compound, system, functional, remark, result
clean Ru(0001), "reaction Rh(acac)3 → Rh(acac)2* + acac* (Rh(acac)3 = tris(acetylacetonato)rhodium), slab cell with a surface area of 1.57 nm²", optB88-vdW//r2SCAN+rVV10, "r2SCAN+rVV10 missed its lab check on barriers; from a constrained structure, not a true saddle", transition-state energy (relative to the separated reactants) -2.53 eV
a-Al2O3 with a surface OH coverage of 7.2 per nm², "reaction Mo(CO)6 → Mo(CO)5* + CO at a full inhibitor layer of octylphosphonic acid (bound by OctPO3H2 → OctPO3H2*; 4.5 per nm²), less one molecule per cell,, slab cell with a surface area of 1.11 nm²", rev-vdW-DF2//r2SCAN+rVV10, not checked against measurements; a higher saddle may lie on the way; an unconfirmed saddle; one patch of a glass that a learned potential made; the reference layer relaxed to a lower form; the slab has a lower form, transition-state energy (relative to the separated reactants) 2.09 eV; activation barrier (from the adsorbed state) 2.60 eV
a-HfO2 with a surface OH coverage of 6.7 per nm², "reaction O-H* + Hf(NMe2)4 → O-Hf(NMe2)3* + HNMe2 (Hf(NMe2)4 = tetrakis(dimethylamido)hafnium) at a full inhibitor layer of 1-octanethiol (bound by OctSH + OH* → C8H17S* + H2O; 4.2 per nm²), less one molecule per cell,, slab cell with a surface area of 1.19 nm²", ωB97M-V//r2SCAN+rVV10, not checked against measurements; an unconfirmed saddle; one patch of a glass that a learned potential made, "transition-state energy (relative to the separated reactants) 1.07 eV; activation barrier (from the adsorbed state) 1.88 eV; shift of the transition-state energy by the inhibitor (inhibited less uninhibited surface, each at its best site) 3.20 eV"
clean W(110), "reaction HfCp(NMe2)3 → C11H22HfN3* + H* (by C-H scission; HfCp(NMe2)3 = (cyclopentadienyl)tris(dimethylamido)hafnium) at a full inhibitor layer of 1-octanethiol (bound by OctSH → C8H17S* + ½ H2; 6.1 per nm²), slab cell with a surface area of 1.48 nm²", r2SCAN+rVV10, "not checked against measurements; from a constrained structure, not a true saddle; the inhibitors move aside, over an unknown barrier", "transition-state energy (relative to the separated reactants) 12.60 eV; activation barrier (from the adsorbed state) 13.11 eV; shift of the transition-state energy by the inhibitor (inhibited less uninhibited surface, each at its best site) 15.82 eV"
bare Cu(111), "reaction Cu(hfac)2 → Cu(hfac)* + hfac* (Cu(hfac)2 = bis(hexafluoroacetylacetonato)copper) at a full inhibitor layer of aniline (bound by aniline → C6H6N* + ½ H2; 5.4 per nm²), 1.48 nm² cell", r2SCAN+rVV10, "not checked against measurements; a lower path may exist; an inhibitor lifts off the surface, over an unknown barrier; from a constrained structure, not a true saddle; includes a rearrangement of the surface; the inhibitors move aside, over an unknown barrier", "transition-state energy (relative to the separated reactants) 5.48 eV; shift of the transition-state energy by the inhibitor (inhibited less uninhibited surface, each at its best site) 7.34 eV"
bare TiN(100) surface, "reaction W(CO)6 → W(CO)5* + CO* at a full inhibitor layer of aniline (bound by aniline → C6H6N* + ½ H2; 4.5 per nm²), slab cell with a surface area of 1.78 nm²", r2SCAN+rVV10, not checked against measurements; an unconfirmed saddle, "transition-state energy (relative to the separated reactants) 2.06 eV; shift of the transition-state energy by the inhibitor (inhibited less uninhibited surface, each at its best site) 3.21 eV"
(2×1) oxygen-covered Mo(110) surface (½ ML in threefold sites), "reaction HfCl4 → HfCl3* + Cl* at a full inhibitor layer of aniline (bound by aniline → C6H6N* + ½ H2; 3.9 per nm²), less one molecule per cell,, slab cell with a surface area of 1.82 nm²", r2SCAN+rVV10, not checked against measurements; the top may be a constrained point on the way into the layer, transition-state energy (relative to the separated reactants) -0.18 eV
disordered RuO2 adlayer on Ru(0001) with surface OH coverage of 3.8 per nm² (model of native RuOx on Ru), "reaction O-H* + HfCp(OMe)3 → O-Hf(OMe)3* + CpH (HfCp(OMe)3 = (cyclopentadienyl)trimethoxohafnium), slab cell with a surface area of 1.57 nm²", r2SCAN+rVV10, this method missed its lab check on barriers; one patch of a glass that a learned potential made, transition-state energy (relative to the separated reactants) -1.09 eV
"SiO2 (amorphous, 4.1 surface F per nm²)", "reaction Ru(PhEt)(Et-chd) → Ru(PhEt)* + Et-chd (Ru(PhEt)(Et-chd) = (1-ethyl-1,4-cyclohexadiene)(ethylbenzene)ruthenium), slab cell with a surface area of 1.45 nm²", r2SCAN+rVV10, this method missed its lab check on barriers; a higher saddle may lie on the way; a lower path may exist; a structure isn't fully relaxed; an unconfirmed saddle; one patch of a glass that a learned potential made; the slab has a lower form, transition-state energy (relative to the separated reactants) 1.19 eV
w-CoO(0001) with a bridging OH density of 5.7 × 10¹⁴ cm⁻² (Co native oxide model), "reaction O-H* + Hf(NMe2)4 → O-Hf(NMe2)3* + HNMe2 (Hf(NMe2)4 = tetrakis(dimethylamido)hafnium) at a full inhibitor layer of (dimethylamino)trimethylsilane (bound by SiMe3(NMe2) + H* → SiC3H9* + C2H7N; 2.8 per nm²), less one molecule per cell,, slab cell with a surface area of 1.40 nm²", HSE06-D3(BJ)//r2SCAN+rVV10, not checked against measurements, transition-state energy (relative to the separated reactants) -0.58 eV; activation barrier (from the adsorbed state) 0.21 eV; reaction energy (from the separated reactants to the adsorbed products) -1.40 eV; reaction energy (from the separated reactants to the separated products) -1.36 eV
clean Co(0001), "reaction CoCp2 → C10H9Co* + H* (by C-H scission; CoCp2 = bis(cyclopentadienyl)cobalt) at a full inhibitor layer of acetic acid (bound by AcOH → C2H3O2* + ½ H2; 6.8 per nm²), slab cell with a surface area of 1.47 nm²", r2SCAN+rVV10, "not checked against measurements; an unconfirmed saddle; the inhibitors move aside, over an unknown barrier", "transition-state energy (relative to the separated reactants) 2.34 eV; activation barrier (from the adsorbed state) 2.69 eV; shift of the transition-state energy by the inhibitor (inhibited less uninhibited surface, each at its best site) 3.34 eV"